Calculated properties

r2SCAN+rVV10 with HSE06 band edges run on cubic V3Sn(111)/hexagonal BeO(10-10) Schottky contact (remark: this method failed a lab check: a barrier's change between two metals on one substrate) finished: n-type Schottky barrier height = 4.41 eV, p-type Schottky barrier height = 5.19 eV
r2SCAN+rVV10 with HSE06 band edges run on cubic LuS(100)/orthorhombic SrSnO3(101) Schottky contact, fit 2 (remark: this method failed a lab check: a barrier's change between two metals on one substrate) finished: n-type Schottky barrier height = -0.291 eV, p-type Schottky barrier height = 3.87 eV
r2SCAN+rVV10 with HSE06 band edges run on trigonal Sc2C(0001)/cubic CaS(100) Schottky contact (remark: this method failed a lab check: a barrier's change between two metals on one substrate) finished: n-type Schottky barrier height = 0.175 eV, p-type Schottky barrier height = 3.22 eV
r2SCAN+rVV10 with HSE06 band edges run on monoclinic ZrTe3(001)/trigonal SrMg2Sb2(0001) Schottky contact (remark: this method failed a lab check: a barrier's change between two metals on one substrate) finished: n-type Schottky barrier height = 1.44 eV, p-type Schottky barrier height = -0.140 eV
r2SCAN+rVV10 with HSE06 band edges run on Fd-3m ZrMo2(100) on P-31m BaSb2O6(10-12) (remark: this method failed a lab check: a barrier's change between two metals on one substrate) finished: n-type Schottky barrier height = 0.359 eV, p-type Schottky barrier height = 4.51 eV
r2SCAN+rVV10 with HSE06 band edges run on tetragonal TiAl3(112)/hexagonal AlN(11-20) Schottky contact (remark: this method failed a lab check: a barrier's change between two metals on one substrate) finished: n-type Schottky barrier height = 2.32 eV, p-type Schottky barrier height = 3.33 eV
r2SCAN+rVV10 with HSE06 band edges run on rhombohedral Mo3Te4(01-12)/tetragonal ZrO2(100) Schottky contact, fit 2 (remark: this method failed a lab check: a barrier's change between two metals on one substrate) finished: n-type Schottky barrier height = 2.52 eV, p-type Schottky barrier height = 3.17 eV
r2SCAN+rVV10 with HSE06 band edges run on Fm-3m Al(111) on R-3c GaF3(0001) (remark: this method failed a lab check: a barrier's change between two metals on one substrate) finished: n-type Schottky barrier height = 1.53 eV, p-type Schottky barrier height = 6.23 eV